Relaxed structures from a DFT study of Ta at the coincidence interface of Cu(111) with Al-terminated α-Al2O3(0001)

They can include metastable forms and reference structures, such as a clean host or a free molecule. Learned potentials proposed many of the starting structures, and made any amorphous part.

A periodic cell (Al32Cu94O48Ta), relaxed in r2SCAN with the first 29 atoms held:
175
Lattice="8.8491 2.1896 0 -6.3208 6.5688 0 0 0 25.072" pbc="T T T"
O 0.329 1.472 20.946
O -5.209 5.547 20.946
O 1.09 8.306 20.946
O -2.054 2.278 20.986
O 4.766 2.576 20.965
O 2.378 3.343 20.965
O -0.176 3.919 20.971
O -2.837 4.761 20.971
O 4.236 5.027 20.965
O 1.584 5.838 20.986
O -0.777 6.645 20.971
O -3.319 7.209 20.986
Al 1.89 1.812 21.514
Al 6.335 2.918 21.514
Al -1.263 5.108 21.515
Al 3.155 6.215 21.514
Cu -2.489 2.88 23.58
Cu 0.013 2.957 23.582
Cu -3.765 5.079 23.582
Cu 1.279 5.161 23.58
Cu -2.58 7.284 23.58
Cu -0.038 7.289 23.582
Cu 2.517 2.939 23.73
Cu 5.046 2.898 23.73
Cu 3.817 5.109 23.73
Cu 1.235 0.764 23.788
Cu 7.571 2.875 23.788
Cu 2.574 7.307 23.788
Cu -1.263 5.108 23.91
Cu -1.221 2.196 0.642
Cu -3.748 6.525 0.639
Cu 1.264 6.546 0.642
Cu 6.343 2.146 0.684
Cu 1.277 2.188 0.688
Cu 3.804 2.164 0.653
Cu -2.53 4.32 0.686
Cu 0.074 4.352 0.671
Cu 2.561 4.375 0.661
Cu 5.097 4.351 0.657
Cu -6.292 6.55 0.723
Cu -1.253 6.595 0.685
Cu 3.845 6.556 0.684
Cu 0.052 1.426 2.733
Cu 2.577 1.417 2.707
Cu 5.101 1.433 2.729
Cu -1.21 3.612 2.716
Cu 1.321 3.615 2.729
Cu 3.845 3.613 2.715
Cu 6.382 3.612 2.709
Cu -4.997 5.797 2.733
Cu -2.479 5.795 2.716
Cu 0.044 5.8 2.709
Cu 2.577 5.808 2.709
Cu 5.103 5.788 2.743
Cu 1.314 7.985 2.729
Cu 1.348 0.673 4.781
Cu -2.449 2.859 4.79
Cu 0.067 2.858 4.78
Cu 2.593 2.875 4.77
Cu 5.132 2.87 4.776
Cu 7.665 2.864 4.785
Cu -3.716 5.052 4.793
Cu -1.192 5.05 4.773
Cu 1.336 5.058 4.773
Cu 3.863 5.052 4.79
Cu -2.456 7.245 4.771
Cu 0.075 7.242 4.764
Cu 2.606 7.242 4.785
Cu 1.356 2.113 6.834
Cu 3.846 2.144 6.8
Cu 6.426 2.117 6.817
Cu -2.427 4.309 6.846
Cu 0.091 4.279 6.815
Cu -6.195 6.499 6.831
Cu -1.16 6.492 6.809
Cu 1.365 6.494 6.834
Cu -1.174 2.102 6.875
Cu 2.622 4.329 6.856
Cu 5.161 4.292 6.853
Cu -3.678 6.498 6.859
Cu 3.889 6.494 6.857
Cu 5.078 1.429 8.754
Cu 0.133 5.665 8.825
Cu 1.445 7.968 8.834
Cu 0.128 1.348 8.915
Cu 2.631 1.361 8.94
Cu -1.172 3.548 8.915
Cu 1.41 3.564 8.877
Cu 3.908 3.578 8.91
Cu -4.91 5.738 8.916
Cu 5.194 5.719 8.873
Cu -2.348 5.773 8.922
Cu 6.452 3.513 8.986
Cu 2.644 5.777 8.979
Cu 0.021 7.242 10.529
Cu 0.201 2.828 10.827
Cu -3.577 4.916 10.841
Cu 2.669 2.81 10.943
Cu 1.414 0.615 11.014
Cu -2.398 2.781 11.048
Cu 3.971 5.026 10.962
Cu 5.183 2.753 11.06
Cu -1.047 4.983 11.106
Cu 1.434 5.029 11.144
Cu 2.693 7.232 11.117
Cu 7.744 2.751 11.211
Cu -2.361 7.152 11.159
Cu -0.82 2.5 12.844
Cu -3.835 5.984 12.835
Ta 0.647 6.917 12.788
Cu 3.804 3.639 12.857
Al 0.022 0.085 13.572
Al 4.308 1.106 13.605
Al 1.287 4.312 13.581
Al 5.657 5.49 13.597
O 0.737 2.859 14.323
O -4.254 4.485 14.305
O 0.213 5.579 14.309
O 1.993 7.281 14.305
O -0.367 7.973 14.267
O -1.073 1.165 14.395
O 3.335 2.296 14.376
O -1.648 3.632 14.357
O 5.188 3.983 14.354
O 2.786 4.713 14.373
O -2.397 6.179 14.399
O -4.788 6.917 14.373
Al 1.868 1.845 15.316
Al 6.297 2.936 15.3
Al -1.293 5.11 15.305
Al 3.163 6.205 15.287
Al -0.655 2.561 15.628
Al 3.774 3.662 15.636
Al -3.804 5.849 15.631
Al 0.62 6.933 15.732
O 7.289 1.905 16.54
O 4.936 2.571 16.529
O -0.287 4.106 16.529
O 4.134 5.194 16.549
O 1.779 5.862 16.542
O -0.888 6.477 16.549
O 3.526 7.571 16.521
O 2.858 0.812 16.561
O 0.503 1.502 16.556
O 2.276 3.195 16.558
O 6.698 4.284 16.558
O -2.655 4.776 16.558
Al -0.004 0.011 17.465
Al 4.403 1.103 17.476
Al 1.253 4.377 17.476
Al 5.679 5.479 17.471
Al 1.889 1.83 17.919
Al 6.309 2.929 17.919
Al -1.278 5.108 17.922
Al 3.16 6.204 17.915
O 2.109 7.396 18.748
O -0.982 1.039 18.758
O 3.446 2.136 18.769
O 0.843 3.022 18.762
O -1.781 3.609 18.767
O 5.268 4.116 18.766
O -4.137 4.327 18.759
O 2.642 4.708 18.766
O 0.283 5.418 18.761
O -2.311 6.306 18.769
O -4.939 6.893 18.757
O -0.516 7.989 18.754
Al -0.638 2.554 19.812
Al 3.789 3.651 19.821
Al -3.792 5.843 19.812
Al 0.632 6.931 19.81
Al -0.001 0 20.031
Al 4.431 1.101 20.048
Al 1.265 4.37 20.048
Al 5.679 5.477 20.047

A periodic cell (Al32Cu94O48Ta, net moment 0.4 μB), relaxed in r2SCAN with the first 29 atoms held:
175
Lattice="8.8491 2.1896 0 -6.3208 6.5688 0 0 0 25.072" pbc="T T T"
O 0.329 1.472 20.946
O -5.209 5.547 20.946
O 1.09 8.306 20.946
O -2.054 2.278 20.986
O 4.766 2.576 20.965
O 2.378 3.343 20.965
O -0.176 3.919 20.971
O -2.837 4.761 20.971
O 4.236 5.027 20.965
O 1.584 5.838 20.986
O -0.777 6.645 20.971
O -3.319 7.209 20.986
Al 1.89 1.812 21.514
Al 6.335 2.918 21.514
Al -1.263 5.108 21.515
Al 3.155 6.215 21.514
Cu -2.489 2.88 23.58
Cu 0.013 2.957 23.582
Cu -3.765 5.079 23.582
Cu 1.279 5.161 23.58
Cu -2.58 7.284 23.58
Cu -0.038 7.289 23.582
Cu 2.517 2.939 23.73
Cu 5.046 2.898 23.73
Cu 3.817 5.109 23.73
Cu 1.235 0.764 23.788
Cu 7.571 2.875 23.788
Cu 2.574 7.307 23.788
Cu -1.263 5.108 23.91
Cu -1.263 2.199 0.642
Cu -3.79 6.526 0.639
Cu 1.222 6.552 0.636
Cu 6.303 2.148 0.681
Cu 1.233 2.192 0.683
Cu 3.764 2.167 0.651
Cu -2.57 4.324 0.673
Cu 0.035 4.357 0.681
Cu 2.518 4.38 0.653
Cu 5.055 4.352 0.655
Cu -1.297 6.598 0.681
Cu 3.803 6.56 0.685
Cu 2.517 8.744 0.727
Cu -0.029 1.434 2.738
Cu 2.494 1.418 2.701
Cu 5.019 1.439 2.726
Cu -1.285 3.619 2.711
Cu 1.248 3.619 2.728
Cu 3.764 3.617 2.704
Cu 6.303 3.616 2.703
Cu -5.077 5.804 2.737
Cu -2.556 5.798 2.707
Cu -0.034 5.812 2.709
Cu 2.496 5.816 2.701
Cu 5.027 5.794 2.726
Cu 1.232 7.992 2.733
Cu 1.224 0.681 4.79
Cu -2.562 2.87 4.77
Cu -0.04 2.875 4.784
Cu 2.486 2.872 4.765
Cu 5.013 2.877 4.767
Cu 7.543 2.877 4.788
Cu -3.83 5.06 4.777
Cu -1.303 5.061 4.763
Cu 1.22 5.073 4.765
Cu 3.749 5.062 4.761
Cu -2.578 7.246 4.764
Cu -0.05 7.257 4.774
Cu 2.482 7.254 4.783
Cu 1.21 2.122 6.837
Cu 3.722 2.119 6.809
Cu 6.262 2.138 6.834
Cu -2.573 4.323 6.82
Cu -0.06 4.319 6.825
Cu 2.475 4.33 6.808
Cu 5.01 4.309 6.815
Cu -1.324 6.494 6.814
Cu 1.187 6.519 6.837
Cu 3.733 6.51 6.817
Cu -1.317 2.13 6.861
Cu -3.848 6.499 6.858
Cu 2.47 8.695 6.852
Cu 4.967 1.36 8.815
Cu 1.215 3.6 8.836
Cu 3.726 3.561 8.826
Cu 5.012 5.76 8.812
Cu -0.051 1.368 8.916
Cu 2.446 1.367 8.929
Cu -1.369 3.586 8.908
Cu 6.274 3.581 8.942
Cu -0.073 5.717 8.908
Cu -5.138 5.755 8.913
Cu -2.569 5.778 8.917
Cu 2.424 5.804 8.862
Cu 1.182 7.979 8.918
Cu -0.034 2.908 10.788
Cu -3.837 4.952 10.833
Cu 3.718 5.091 10.754
Cu -0.162 7.177 10.822
Cu 4.989 2.723 10.859
Cu 2.399 2.853 10.911
Cu 2.468 7.249 11.041
Cu 1.153 0.645 11.099
Cu 7.522 2.802 11.113
Cu -1.36 4.987 11.071
Cu 1.25 5.034 11.135
Cu -2.631 7.244 11.088
Cu 6.144 4.936 11.191
Cu -0.855 2.379 12.82
Ta 3.827 3.734 12.813
Cu -3.812 6.043 12.837
Cu 0.851 6.856 12.83
Al 0.01 0.008 13.608
Al -3.1 3.409 13.604
Al 1.131 4.349 13.572
Al -1.813 7.592 13.561
O 3.421 2.299 14.271
O 0.773 2.855 14.346
O 5.182 4.016 14.332
O -4.225 4.484 14.348
O 2.793 4.691 14.271
O -0.325 8.004 14.342
O -1.058 1.161 14.384
O -1.584 3.628 14.381
O 0.207 5.567 14.376
O -2.374 6.165 14.369
O -4.774 6.918 14.373
O 2.066 7.266 14.373
Al 1.898 1.838 15.289
Al 6.334 2.907 15.309
Al -1.255 5.121 15.328
Al 3.174 6.224 15.304
Al -0.621 2.559 15.634
Al -3.785 5.851 15.632
Al 0.639 6.939 15.627
Al 3.809 3.649 15.734
O 2.897 0.83 16.528
O 4.955 2.572 16.546
O 2.292 3.199 16.529
O 6.706 4.282 16.539
O 4.154 5.192 16.536
O 1.803 5.854 16.532
O 0.533 1.493 16.557
O 7.306 1.898 16.559
O -0.278 4.089 16.565
O -2.637 4.781 16.56
O -0.857 6.475 16.564
O 3.566 7.569 16.558
Al 0.007 0.005 17.463
Al -3.145 3.293 17.476
Al 1.263 4.388 17.475
Al -1.889 7.655 17.479
Al 1.896 1.822 17.916
Al 6.332 2.92 17.923
Al -1.258 5.111 17.925
Al 3.163 6.214 17.92
O -0.968 1.044 18.759
O 3.454 2.135 18.759
O 0.859 3.022 18.759
O -1.773 3.611 18.771
O 5.279 4.113 18.76
O -4.129 4.321 18.761
O 2.655 4.705 18.758
O 0.297 5.418 18.771
O -2.304 6.304 18.77
O -4.926 6.892 18.758
O 2.115 7.397 18.758
O -0.51 7.99 18.764
Al -0.632 2.555 19.812
Al 3.794 3.649 19.82
Al -3.789 5.841 19.813
Al 0.636 6.932 19.814
Al 0.002 0 20.032
Al 4.433 1.101 20.049
Al 1.268 4.37 20.048
Al 5.682 5.476 20.049

A periodic cell (Al32Cu94O48Ta), relaxed in r2SCAN with the first 29 atoms held:
175
Lattice="8.8491 2.1896 0 -6.3208 6.5688 0 0 0 25.072" pbc="T T T"
O 0.329 1.472 20.946
O -5.209 5.547 20.946
O 1.09 8.306 20.946
O -2.054 2.278 20.986
O 4.766 2.576 20.965
O 2.378 3.343 20.965
O -0.176 3.919 20.971
O -2.837 4.761 20.971
O 4.236 5.027 20.965
O 1.584 5.838 20.986
O -0.777 6.645 20.971
O -3.319 7.209 20.986
Al 1.89 1.812 21.514
Al 6.335 2.918 21.514
Al -1.263 5.108 21.515
Al 3.155 6.215 21.514
Cu -2.489 2.88 23.58
Cu 0.013 2.957 23.582
Cu -3.765 5.079 23.582
Cu 1.279 5.161 23.58
Cu -2.58 7.284 23.58
Cu -0.038 7.289 23.582
Cu 2.517 2.939 23.73
Cu 5.046 2.898 23.73
Cu 3.817 5.109 23.73
Cu 1.235 0.764 23.788
Cu 7.571 2.875 23.788
Cu 2.574 7.307 23.788
Cu -1.263 5.108 23.91
Cu -1.251 2.214 0.645
Cu -3.773 6.542 0.645
Cu 1.236 6.563 0.645
Cu 1.247 2.204 0.689
Cu 3.778 2.18 0.658
Cu 6.316 2.162 0.689
Cu -2.557 4.34 0.686
Cu 0.048 4.369 0.686
Cu 2.531 4.394 0.658
Cu 5.072 4.366 0.658
Cu -1.28 6.61 0.687
Cu 3.818 6.573 0.689
Cu 2.53 8.756 0.733
Cu 2.524 1.445 2.716
Cu -0.003 1.461 2.743
Cu 5.047 1.462 2.744
Cu -1.26 3.647 2.724
Cu 1.277 3.644 2.743
Cu 3.792 3.642 2.713
Cu 6.329 3.642 2.716
Cu -5.048 5.829 2.743
Cu -2.527 5.825 2.725
Cu -0.007 5.833 2.725
Cu 2.523 5.84 2.716
Cu 5.052 5.82 2.744
Cu 1.257 8.015 2.742
Cu 1.263 0.721 4.796
Cu -2.525 2.908 4.789
Cu -0.004 2.914 4.796
Cu 2.531 2.91 4.788
Cu 5.051 2.916 4.789
Cu 7.581 2.912 4.796
Cu -3.792 5.099 4.796
Cu -1.267 5.099 4.796
Cu 1.261 5.107 4.79
Cu 3.787 5.095 4.788
Cu -2.536 7.285 4.791
Cu -0.006 7.287 4.795
Cu 2.525 7.29 4.797
Cu 1.259 2.179 6.847
Cu 3.775 2.173 6.85
Cu 6.314 2.178 6.846
Cu 5.061 4.36 6.85
Cu 3.787 6.557 6.847
Cu -1.27 2.183 6.876
Cu -2.53 4.373 6.856
Cu -0.011 4.369 6.857
Cu 2.525 4.381 6.85
Cu -3.795 6.555 6.876
Cu -1.268 6.551 6.856
Cu 1.255 6.556 6.875
Cu 2.523 8.747 6.852
Cu 0.007 1.429 8.908
Cu 5.022 1.458 8.872
Cu 3.787 3.635 8.887
Cu 1.285 3.655 8.872
Cu -5.082 5.823 8.909
Cu 5.055 5.796 8.872
Cu 1.266 8.034 8.907
Cu 2.499 1.438 8.96
Cu 6.334 3.621 8.959
Cu -1.303 3.659 8.966
Cu -2.497 5.842 8.966
Cu -0.009 5.784 8.965
Cu 2.526 5.849 8.957
Cu 0.117 2.909 10.826
Cu -3.852 4.99 10.831
Cu -0.068 7.384 10.827
Cu 2.52 2.936 10.956
Cu 5.03 2.885 10.956
Cu 3.816 5.086 10.951
Cu 1.258 0.651 11.087
Cu -2.562 2.85 11.094
Cu 7.637 2.937 11.086
Cu 1.322 5.099 11.097
Cu -2.567 7.338 11.093
Cu 2.47 7.319 11.083
Ta -1.268 5.095 11.317
Cu -0.86 2.557 12.857
Cu 3.791 3.646 12.854
Cu -3.671 6.023 12.859
Cu 0.739 6.731 12.858
Al 1.254 4.341 13.636
Al 5.664 5.497 13.635
Al -6.319 6.566 13.61
Al -1.86 7.669 13.634
O -1.062 1.172 14.329
O 3.376 2.265 14.336
O 0.758 2.846 14.327
O 5.198 3.975 14.336
O -4.231 4.486 14.326
O 2.806 4.699 14.337
O -4.77 6.9 14.329
O 2.044 7.247 14.328
O -0.317 7.987 14.326
O -1.638 3.628 14.384
O 0.206 5.521 14.386
O -2.356 6.171 14.386
Al 1.898 1.825 15.281
Al 6.319 2.916 15.28
Al -1.263 5.107 15.341
Al 3.164 6.2 15.281
Al -0.626 2.549 15.631
Al 3.794 3.647 15.626
Al -3.797 5.834 15.632
Al 0.633 6.937 15.631
O 2.879 0.803 16.541
O 0.525 1.478 16.537
O 7.306 1.901 16.537
O 4.947 2.576 16.538
O 2.289 3.184 16.538
O 6.714 4.277 16.54
O 4.145 5.182 16.538
O 1.788 5.862 16.541
O 3.55 7.563 16.537
O -0.284 4.079 16.563
O -2.643 4.773 16.562
O -0.862 6.47 16.563
Al 4.424 1.095 17.463
Al 1.268 4.378 17.463
Al 5.689 5.469 17.463
Al -6.32 6.567 17.455
Al 1.898 1.824 17.901
Al 6.321 2.918 17.9
Al -1.263 5.108 17.927
Al 3.162 6.202 17.901
O -0.975 1.038 18.754
O 3.451 2.13 18.764
O 0.855 3.015 18.759
O -1.777 3.608 18.772
O 5.28 4.11 18.763
O -4.134 4.319 18.759
O 2.65 4.704 18.763
O 0.293 5.412 18.772
O -2.305 6.303 18.772
O -4.931 6.893 18.755
O 2.117 7.392 18.754
O -0.51 7.988 18.759
Al -0.633 2.553 19.802
Al 3.793 3.648 19.809
Al -3.791 5.84 19.802
Al 0.635 6.931 19.802
Al 4.432 1.1 20.04
Al 1.267 4.369 20.04
Al 5.681 5.476 20.04
Al -6.32 6.568 20.023

A periodic cell (Al32Cu95O48Ta), relaxed in r2SCAN with the first 29 atoms held:
176
Lattice="8.8491 2.1896 0 -6.3208 6.5688 0 0 0 25.072" pbc="T T T"
O 0.329 1.472 20.946
O -5.209 5.547 20.946
O 1.09 8.306 20.946
O -2.054 2.278 20.986
O 4.766 2.576 20.965
O 2.378 3.343 20.965
O -0.176 3.919 20.971
O -2.837 4.761 20.971
O 4.236 5.027 20.965
O 1.584 5.838 20.986
O -0.777 6.645 20.971
O -3.319 7.209 20.986
Al 1.89 1.812 21.514
Al 6.335 2.918 21.514
Al -1.263 5.108 21.515
Al 3.155 6.215 21.514
Cu -2.489 2.88 23.58
Cu 0.013 2.957 23.582
Cu -3.765 5.079 23.582
Cu 1.279 5.161 23.58
Cu -2.58 7.284 23.58
Cu -0.038 7.289 23.582
Cu 2.517 2.939 23.73
Cu 5.046 2.898 23.73
Cu 3.817 5.109 23.73
Cu 1.235 0.764 23.788
Cu 7.571 2.875 23.788
Cu 2.574 7.307 23.788
Cu -1.263 5.108 23.91
Cu -1.23 2.2 0.631
Cu 3.794 2.16 0.638
Cu 2.55 4.378 0.645
Cu 5.089 4.35 0.639
Cu -3.759 6.523 0.625
Cu 1.253 6.549 0.633
Cu 6.331 2.146 0.671
Cu 1.265 2.191 0.673
Cu -2.541 4.32 0.666
Cu 0.067 4.356 0.661
Cu -1.262 6.597 0.671
Cu 3.835 6.557 0.668
Cu 2.543 8.741 0.713
Cu 0.03 1.431 2.713
Cu 2.554 1.412 2.676
Cu 5.081 1.431 2.711
Cu -1.224 3.624 2.685
Cu 1.308 3.617 2.706
Cu 3.826 3.607 2.674
Cu 6.363 3.612 2.683
Cu -5.022 5.798 2.703
Cu -2.495 5.793 2.685
Cu 0.024 5.806 2.693
Cu 2.556 5.812 2.683
Cu 5.084 5.788 2.702
Cu 1.289 7.99 2.714
Cu 1.309 0.672 4.742
Cu -2.467 2.875 4.726
Cu 0.043 2.876 4.742
Cu 2.576 2.862 4.726
Cu 5.105 2.865 4.736
Cu 3.836 5.042 4.719
Cu -3.748 5.053 4.732
Cu -1.218 5.065 4.747
Cu 1.307 5.068 4.739
Cu -2.489 7.238 4.733
Cu 2.567 7.246 4.75
Cu 7.629 2.876 4.761
Cu 0.045 7.249 4.756
Cu 5.151 4.31 6.743
Cu -1.206 2.133 6.82
Cu 1.316 2.117 6.765
Cu 3.841 2.112 6.764
Cu 6.379 2.127 6.812
Cu -2.465 4.329 6.782
Cu 0.045 4.318 6.784
Cu 2.584 4.315 6.762
Cu -3.736 6.485 6.793
Cu -1.203 6.51 6.801
Cu 1.318 6.501 6.828
Cu 3.843 6.469 6.751
Cu 2.581 8.683 6.791
Cu 3.92 3.601 8.715
Cu 0.066 1.357 8.822
Cu 2.579 1.358 8.82
Cu 5.081 1.405 8.833
Cu 1.33 3.588 8.77
Cu -5.011 5.675 8.775
Cu 5.156 5.731 8.766
Cu -1.213 3.579 8.875
Cu 6.422 3.558 8.918
Cu 0.063 5.721 8.863
Cu 2.577 5.738 8.889
Cu -2.423 5.792 8.87
Cu 1.339 7.958 8.875
Cu 2.717 2.949 10.655
Cu -3.673 4.917 10.735
Cu 1.302 0.443 10.778
Cu 0.199 2.832 10.79
Cu 3.934 5.065 10.82
Cu -0.036 7.208 10.751
Cu 5.158 2.818 10.932
Cu -2.464 2.825 11.016
Cu -1.176 4.997 11.004
Cu 2.549 7.167 11.01
Cu 7.691 2.789 11.078
Cu 1.355 4.996 11.128
Cu -2.504 7.239 11.116
Ta 1.845 1.891 12.7
Cu 3.777 3.709 12.74
Cu -0.882 2.383 12.769
Cu -3.809 5.903 12.777
Cu 0.837 6.863 12.796
Al 8.72 2.174 13.565
Al -3.17 3.299 13.62
Al 1.278 4.501 13.623
Al -1.842 7.586 13.581
O 1.467 0.465 14.255
O 3.283 2.19 14.274
O 0.879 2.885 14.288
O 5.159 3.974 14.34
O -4.226 4.512 14.318
O -0.336 8.006 14.311
O -1.071 1.184 14.415
O -1.609 3.606 14.366
O 2.814 4.722 14.403
O 0.181 5.578 14.385
O -2.399 6.169 14.424
O 2.043 7.264 14.387
Al 6.279 2.914 15.293
Al -1.264 5.103 15.316
Al 3.17 6.232 15.308
Al 1.887 1.836 15.457
Al 3.789 3.706 15.638
Al 0.62 6.941 15.64
Al -0.692 2.548 15.652
Al -3.753 5.814 15.653
O 4.902 2.57 16.515
O -0.267 4.073 16.537
O 3.561 7.604 16.521
O 2.861 0.792 16.569
O 0.498 1.508 16.565
O 7.279 1.906 16.556
O 2.305 3.198 16.572
O 6.675 4.275 16.564
O -2.629 4.755 16.573
O 4.147 5.216 16.56
O 1.789 5.881 16.565
O -0.873 6.467 16.571
Al 4.425 1.094 17.478
Al 8.833 2.19 17.468
Al 1.261 4.396 17.48
Al 5.684 5.476 17.496
Al 6.316 2.923 17.917
Al -1.267 5.112 17.929
Al 3.157 6.204 17.923
Al 1.892 1.831 17.986
O -0.978 1.043 18.759
O 3.455 2.134 18.775
O 0.844 3.027 18.769
O -1.777 3.61 18.773
O 5.271 4.112 18.769
O -4.137 4.327 18.765
O 2.647 4.705 18.771
O 0.288 5.416 18.77
O -2.311 6.306 18.772
O -4.939 6.889 18.764
O 2.114 7.399 18.755
O -0.516 7.991 18.759
Al -0.64 2.555 19.82
Al 3.794 3.652 19.829
Al -3.79 5.84 19.82
Al 0.633 6.932 19.813
Al 8.848 2.189 20.037
Al 4.434 1.1 20.054
Al 1.265 4.372 20.054
Al 5.68 5.477 20.055

A periodic cell (Al32Cu95O48Ta), relaxed in r2SCAN with the first 29 atoms held:
176
Lattice="8.8491 2.1896 0 -6.3208 6.5688 0 0 0 25.072" pbc="T T T"
O 0.329 1.472 20.946
O -5.209 5.547 20.946
O 1.09 8.306 20.946
O -2.054 2.278 20.986
O 4.766 2.576 20.965
O 2.378 3.343 20.965
O -0.176 3.919 20.971
O -2.837 4.761 20.971
O 4.236 5.027 20.965
O 1.584 5.838 20.986
O -0.777 6.645 20.971
O -3.319 7.209 20.986
Al 1.89 1.812 21.514
Al 6.335 2.918 21.514
Al -1.263 5.108 21.515
Al 3.155 6.215 21.514
Cu -2.489 2.88 23.58
Cu 0.013 2.957 23.582
Cu -3.765 5.079 23.582
Cu 1.279 5.161 23.58
Cu -2.58 7.284 23.58
Cu -0.038 7.289 23.582
Cu 2.517 2.939 23.73
Cu 5.046 2.898 23.73
Cu 3.817 5.109 23.73
Cu 1.235 0.764 23.788
Cu 7.571 2.875 23.788
Cu 2.574 7.307 23.788
Cu -1.263 5.108 23.91
Cu -1.253 2.214 0.624
Cu 3.779 2.186 0.649
Cu 2.536 4.393 0.65
Cu 5.069 4.366 0.649
Cu -3.773 6.547 0.625
Cu 1.239 6.562 0.625
Cu 1.247 2.206 0.671
Cu 6.316 2.163 0.672
Cu -2.562 4.339 0.662
Cu 0.053 4.367 0.663
Cu -6.319 6.567 0.71
Cu -1.279 6.617 0.663
Cu 3.819 6.575 0.672
Cu -0.01 1.463 2.701
Cu 2.521 1.456 2.687
Cu 5.051 1.468 2.713
Cu -1.264 3.648 2.675
Cu 1.279 3.645 2.712
Cu 3.794 3.645 2.71
Cu 6.325 3.638 2.686
Cu -5.044 5.841 2.701
Cu -2.525 5.834 2.676
Cu -0.001 5.833 2.676
Cu 2.534 5.842 2.687
Cu 5.05 5.823 2.712
Cu 1.264 8.011 2.7
Cu 1.245 0.745 4.738
Cu -2.53 2.899 4.729
Cu -0.012 2.913 4.73
Cu 7.577 2.887 4.737
Cu -3.789 5.115 4.731
Cu -1.264 5.104 4.708
Cu 1.279 5.11 4.73
Cu -2.541 7.303 4.729
Cu 0.007 7.284 4.731
Cu 2.554 7.3 4.739
Cu 2.526 2.92 4.774
Cu 5.053 2.91 4.775
Cu 3.799 5.103 4.774
Cu -1.278 2.109 6.747
Cu -2.535 4.363 6.729
Cu 0.008 4.373 6.728
Cu -1.273 6.57 6.73
Cu 1.238 2.204 6.82
Cu 3.764 2.182 6.836
Cu 6.312 2.151 6.821
Cu 5.069 4.349 6.837
Cu 2.539 4.395 6.836
Cu -3.852 6.607 6.751
Cu 1.328 6.587 6.752
Cu 3.82 6.571 6.821
Cu 2.526 8.75 6.816
Cu -1.271 3.515 8.646
Cu -2.635 5.898 8.653
Cu 0.103 5.886 8.652
Cu 0.005 1.424 8.889
Cu 5.007 1.43 8.851
Cu 3.79 3.64 8.888
Cu 1.268 3.694 8.851
Cu -5.084 5.834 8.894
Cu 5.098 5.801 8.851
Cu 2.564 5.854 8.949
Cu 1.277 8.038 8.893
Cu 2.483 1.474 8.95
Cu 6.32 3.594 8.952
Cu -1.27 5.09 10.276
Cu 0.009 2.998 10.784
Cu -3.72 5.038 10.793
Cu -0.093 7.245 10.789
Cu 3.839 5.105 10.948
Cu 2.495 2.946 10.953
Cu 5.037 2.859 10.953
Cu 1.215 0.733 11.064
Cu -2.489 2.938 11.105
Cu 7.591 2.857 11.066
Cu 1.212 5.117 11.106
Cu -2.525 7.234 11.1
Cu 2.564 7.316 11.06
Ta -1.262 5.107 12.639
Cu -0.779 2.354 12.817
Cu 3.793 3.647 12.835
Cu -3.886 6.06 12.82
Cu 0.877 6.899 12.818
Al 4.493 1.204 13.555
Al 1.327 4.265 13.559
Al 5.562 5.474 13.558
Al -6.319 6.567 13.624
O -1.674 3.733 14.246
O 0.134 5.438 14.248
O -2.246 6.152 14.245
O -1.049 1.179 14.396
O 3.376 2.263 14.359
O 0.763 2.846 14.384
O 5.201 3.977 14.359
O -4.233 4.483 14.384
O 2.806 4.702 14.359
O -4.771 6.886 14.396
O 2.033 7.256 14.394
O -0.318 7.993 14.383
Al 1.917 1.821 15.311
Al 6.314 2.936 15.311
Al 3.15 6.186 15.311
Al -1.263 5.108 15.432
Al 3.794 3.648 15.638
Al -0.585 2.519 15.658
Al -3.844 5.815 15.659
Al 0.64 6.988 15.657
O 2.907 0.78 16.528
O 6.72 4.314 16.528
O 1.753 5.849 16.527
O 0.546 1.468 16.576
O 7.305 1.925 16.575
O 4.951 2.589 16.562
O 2.298 3.175 16.562
O -0.288 4.07 16.56
O -2.649 4.782 16.56
O 4.132 5.18 16.562
O -0.852 6.471 16.56
O 3.53 7.55 16.576
Al 4.427 1.102 17.477
Al 1.272 4.372 17.477
Al 5.682 5.47 17.477
Al -6.32 6.567 17.492
Al 1.898 1.824 17.926
Al 6.321 2.918 17.925
Al 3.162 6.202 17.926
Al -1.263 5.108 17.977
O -0.975 1.043 18.765
O 3.453 2.129 18.767
O 0.851 3.019 18.763
O -1.778 3.604 18.773
O 5.28 4.113 18.767
O -4.129 4.322 18.763
O 2.648 4.703 18.767
O 0.297 5.414 18.773
O -2.308 6.306 18.773
O -4.928 6.89 18.765
O 2.113 7.39 18.765
O -0.511 7.983 18.763
Al -0.634 2.552 19.82
Al 3.793 3.648 19.823
Al -3.792 5.841 19.82
Al 0.636 6.931 19.82
Al -6.32 6.568 20.041
Al 4.432 1.101 20.053
Al 1.268 4.369 20.053
Al 5.68 5.475 20.053
